Computed values

We ran r2SCAN shifted to the HSE06 gap on Ca$_{5}$P$_{4}$ (Cmce) and found that its calculated E$_{onset}$ − E$_{g}$ is 0.52 eV, its direct absorption edge (α = 10 μm⁻¹) is 2.80 eV, its α at 589 nm (direct transitions only) is 2.5 per μm and its ideal solar cell efficiency for a 0.5 μm thick absorber with direct absorption only is 17.1 %. We ran r2SCAN+U shifted to the HSE06 gap on Li2AgNiF6 (P1) and found that its calculated E$_{onset}$ − E$_{g}$ is 0.23 eV, its direct absorption edge (α = 10 μm⁻¹) is 2.56 eV, its α at 589 nm (direct transitions only) is 0.00 per μm and its ideal solar cell efficiency for a 0.5 μm thick absorber with direct absorption only is 11.0 %. We ran r2SCAN+rVV10 shifted to the HSE06 gap on PrTeI (Pmmn) (remark: 4f levels left out) and found that its calculated E$_{onset}$ − E$_{g}$ is 0.13 eV, its direct absorption edge (α = 10 μm⁻¹) is 2.87 eV, its α at 589 nm (direct transitions only) is 4.8 per μm and its ideal solar cell efficiency for a 0.5 μm thick absorber with direct absorption only is 25.9 %. We ran r2SCAN+U shifted to the HSE06 gap on NiP$_{3}$O$_{9}$ (P$\bar{1}$) and found that its calculated E$_{onset}$ − E$_{g}$ is 0.01 eV, its direct absorption edge (α = 10 μm⁻¹) is 1.51 eV, its α at 589 nm (direct transitions only) is 12 per μm and its ideal solar cell efficiency for a 0.5 μm thick absorber with direct absorption only is 32.4 %.